DFT results

crystal	symmetry	case	method	remark	result
Ag3Ni2In	P-6m2	-1% biaxial strain in the (0001) plane	DFT (PBEsol)	doubtful	elastic strain energy 1.990 meV atom⁻¹
Hf5Zr2C7	I4/mmm	-3% biaxial strain in the (001) plane, other dimensions held	PET-OMAD-S (machine-learned potential)	-	elastic strain energy 44.70 meV atom⁻¹; avg. in-plane stress (+ = tension) -21.26 GPa
orthorhombic NbWSi₄ (niobium tungsten silicide)	No. 38	under biaxial strain of +2.4% in the (010) plane, other dimensions fixed	DFT (PBEsol)	doubtful	elastic strain energy 20.34 meV atom⁻¹
monoclinic O₂Si	No. 15	under biaxial strain of +1.6% in the (010) plane, other dimensions fixed	non-SCC DFTB (tight binding)	-	elastic strain energy 2.337 meV atom⁻¹; avg. in-plane stress (+ = tension) 1.677 GPa
monoclinic GeN₈Si₃Sn₂	No. 6	uniaxial strain ∥ [001]: -1.2%	DFT (PBE)	-	elastic strain energy 1.097 meV atom⁻¹; σ (uniaxial, tension positive) -1.968 GPa
orthorhombic BaCu₂SnSe₄ (barium copper tin selenide)	No. 40	-2% biaxial strain parallel to (001)	MACE-MPA-0 (machine-learned potential)	-	elastic strain energy 4.615 meV atom⁻¹; avg. in-plane stress (+ = tension) -1.392 GPa
tetragonal ordered Sc₀.₅In₀.₅N	No. 123	uniaxial strain ∥ [110]: -1%	PW91	-	elastic strain energy 0.980 meV atom⁻¹; σ (uniaxial, tension positive) -2.477 GPa
Pb6S5Se	P-3m1	+2.4% biaxial strain in the (0001) plane, other dimensions held	DFT (PBE)	-	elastic strain energy 10.82 meV atom⁻¹; avg. in-plane stress (+ = tension) 2.539 GPa
trigonal Cd₃Mg₃S₅Te	No. 156	[0001]–[11̄00] shear strain: +4.5%	DFT (PBEsol)	-	elastic strain energy 2.176 meV atom⁻¹; τ_shear 0.600 GPa
2H-SZn	-	+1% biaxial strain parallel to (0001)	Stillinger-Weber (force field)	-	elastic strain energy 1.178 meV atom⁻¹; avg. in-plane stress (+ = tension) 0.930 GPa
monoclinic Mo₄SSeTe₆	No. 6	uniaxial strain ∥ [010]: -0.5%	MACE-MPA-0+D3(BJ) (machine-learned potential)	-	elastic strain energy 0.174 meV atom⁻¹; σ (uniaxial, tension positive) -0.484 GPa
tetragonal Na₂PtH₄ (sodium platinum hydride)	No. 139	+1.5% biaxial strain parallel to (100)	PET-OMAD-S (machine-learned potential)	-	elastic strain energy 0.950 meV atom⁻¹; avg. in-plane stress (+ = tension) 0.759 GPa
tetragonal K₂TaNbO₆ (potassium tantalum niobium oxide)	No. 123	+1% biaxial strain parallel to (110)	DFT (PBE)	-	elastic strain energy 2.940 meV atom⁻¹; avg. in-plane stress (+ = tension) 3.543 GPa
La2FeAlO6	R-3	+1.5% biaxial strain in the (0001) plane, other dimensions held	CHGNet 0.3.0 (machine-learned potential)	not the ground state	elastic strain energy 5.694 meV atom⁻¹; avg. in-plane stress (+ = tension) 5.131 GPa
CaHBO3	P21/c	+2% biaxial strain in the (001) plane	MACE-MPA-0 (machine-learned potential)	-	elastic strain energy 3.152 meV atom⁻¹; avg. in-plane stress (+ = tension) 2.246 GPa
monoclinic Ge₄SeSn₄Te₇	No. 8	under biaxial strain of -2.25% in the (100) plane, other dimensions fixed	r2SCAN meta-GGA	-	elastic strain energy 9.831 meV atom⁻¹; avg. in-plane stress (+ = tension) -2.330 GPa
tetragonal ordered Sc₀.₈In₀.₂N	No. 87	-2.4% biaxial strain parallel to (100)	PET-OMat-S+D3(BJ) (machine-learned potential)	-	elastic strain energy 18.88 meV atom⁻¹; avg. in-plane stress (+ = tension) -11.42 GPa
tetragonal La-Bi compound La₂Bi	No. 139	under biaxial strain of +2.25% in the (001) plane, other dimensions fixed	MACE-MPA-0 (machine-learned potential)	-	elastic strain energy 10.76 meV atom⁻¹; avg. in-plane stress (+ = tension) 2.077 GPa
MoSe₃TeW	-	freestanding sheet, ΔL/L_0 = +1.5% along the in-plane direction orthogonal to a shortest lattice vector, other dimensions clamped	Stillinger-Weber (force field)	-	elastic strain energy 2.464 meV atom⁻¹; uniaxial stress (tension positive) 1.598 N/m
tetragonal PbTiO3	P4mm	+1.6% biaxial strain in the (001) plane	PBEsol+U	-	elastic strain energy 4.618 meV atom⁻¹; avg. in-plane stress (+ = tension) 3.859 GPa
rhombohedral CdZnSn₂O₆ (cadmium zinc tin oxide)	No. 146	[11̄00]–[0001] shear strain: +2.25%	SevenNet-l3i5 (machine-learned potential)	-	elastic strain energy 0.418 meV atom⁻¹; τ_shear 0.467 GPa
rhombohedral CIn₂Te	No. 160	-1% biaxial strain parallel to (0001)	MACE-MPA-0 (machine-learned potential)	-	elastic strain energy 1.468 meV atom⁻¹; avg. in-plane stress (+ = tension) -0.947 GPa
trigonal Co₂NiSi₆ (cobalt nickel silicide)	No. 164	-1.5% biaxial strain parallel to (0001)	GFN1-xTB (tight binding)	-	elastic strain energy 4.893 meV atom⁻¹; avg. in-plane stress (+ = tension) -3.769 GPa
monoclinic Mn-Fe-Co-Ni compound MnFe₂CoNi₈	No. 12	uniaxial strain ∥ [100]: -1%	MEAM (force field)	-	elastic strain energy 0.809 meV atom⁻¹; σ (uniaxial, tension positive) -2.310 GPa
In4As3Sb	Amm2	-4.5% biaxial strain in the (001) plane	PET-OMat-S (machine-learned potential)	-	elastic strain energy 26.26 meV atom⁻¹; avg. in-plane stress (+ = tension) -3.090 GPa
rhombohedral Sc₃GaO₆ (scandium gallium oxide)	No. 146	uniaxial strain ∥ [11̄00]: +2.4%	DFT-LDA	-	elastic strain energy 4.190 meV atom⁻¹; σ (uniaxial, tension positive) 5.327 GPa
rhombohedral CdGeMgO₆Sn	No. 146	+2% strain along the [11̄00] axis, no transverse cell relaxation	PET-MAD-S 1.6 (machine-learned potential)	-	elastic strain energy 4.493 meV atom⁻¹; σ (uniaxial, tension positive) 6.476 GPa
In4NP2Sb	P-4m2	+2.25% shear strain between [001] and [100]	r2SCAN meta-GGA	-	elastic strain energy 1.456 meV atom⁻¹; τ_shear 0.835 GPa
tetragonal Pb₂TiSnO₆ (lead titanium tin oxide)	No. 99	+2% strain along the [110] axis, no transverse cell relaxation	rVV10	-	elastic strain energy 3.987 meV atom⁻¹; σ (uniaxial, tension positive) 4.308 GPa
monoclinic O₆Si₂Ti	No. 5	+0.5% biaxial strain parallel to (100)	DFT (PBE)	-	elastic strain energy 0.116 meV atom⁻¹; avg. in-plane stress (+ = tension) 0.299 GPa
orthorhombic YSc₄GaN₆ (yttrium scandium gallium nitride)	No. 65	under biaxial strain of +1.6% in the (010) plane, other dimensions fixed	r2SCAN meta-GGA	doubtful	elastic strain energy 8.403 meV atom⁻¹
tetragonal Cu₂InAlTe₄ (copper indium aluminum telluride)	No. 82	uniaxial strain ∥ [110]: +2.4%	r2SCANh	doubtful: it includes the strain energy of another functional's geometry	elastic strain energy 1.405 meV atom⁻¹